r2SCAN meta-GGA predicts that a Ga atom (neighbours O at 1.85, 1.86, 1.92 and 2.00 Å; nearest metal In at 3.15 Å; 2.06 Å from the defect) at an O vacancy (charge +1; the missing O was bonded to 3 Ga; nearest metals Ga at 1.8 Å, Ga at 2.1 Å, Ga at 3.0 Å, Zn at 3.1 Å and Ga at 3.5 Å) in amorphous In-Ga-Zn oxide (In:Ga:Zn = 1:4:1) (remark: not checked against measurements; a learned potential made the glass; this method's Ga and In couplings were 30 to 70% too small in two measured radicals; the isotropic part lacks core polarization; this form is never the stable one in HSE06) has an isotropic ⁶⁹Ga hyperfine coupling of 231 MHz, a principal ⁶⁹Ga hyperfine value (smallest in size) of 220 MHz, a principal ⁶⁹Ga hyperfine value (middle in size) of 223 MHz and a principal ⁶⁹Ga hyperfine value (largest in size) of 251 MHz.

LAK on r2SCAN geometries gives a Ga atom (neighbours O at 1.80, 1.85 and 1.93 Å; nearest metal In at 2.99 Å; 1.68 Å from the defect) with the most spin in its sphere at an O vacancy with one H 2.3 Å away (charge 0; as H on metal; the missing O was bonded to 2 In and 1 Ga; the metals nearest to the vacant site are Ga at 1.7 Å, In at 1.8 Å, In at 2.5 Å, Ga at 2.9 Å and Zn at 3.1 Å) in a-In–Ga–Zn–O with cation ratio In:Ga:Zn = 2:3:1 (remark: not checked against measurements; a learned potential made the glass; the isotropic part lacks core polarization; this form is never the stable one in HSE06) an isotropic ⁶⁹Ga hyperfine coupling of 927 MHz, a principal ⁶⁹Ga hyperfine value (smallest in size) of 877 MHz, a principal ⁶⁹Ga hyperfine value (middle in size) of 880 MHz and a principal ⁶⁹Ga hyperfine value (largest in size) of 1023 MHz.

HSE06 on r2SCAN geometries gives a Ga atom (neighbours O at 1.83, 1.85 and 1.85 Å; nearest metal Ga at 2.81 Å; 3.41 Å from the defect) with the most spin in its sphere at an O vacancy holding one H (charge 0; as H on metal; the missing O was bonded to 2 Ga and 1 Zn; nearest metals Ga at 1.6 Å, Zn at 1.8 Å, Ga at 3.0 Å, Zn at 3.3 Å and Ga at 3.4 Å) in gallium zinc oxide (amorphous, 2 Ga per 1 Zn) (remark: not checked against measurements; a learned potential made the glass; this method's Ga and In couplings were 30 to 70% too small in two measured radicals; the isotropic part lacks core polarization; this form is never the stable one in HSE06) an isotropic ⁶⁹Ga hyperfine coupling of 1432 MHz, a principal ⁶⁹Ga hyperfine value (smallest in size) of 1365 MHz, a principal ⁶⁹Ga hyperfine value (middle in size) of 1368 MHz and a principal ⁶⁹Ga hyperfine value (largest in size) of 1562 MHz.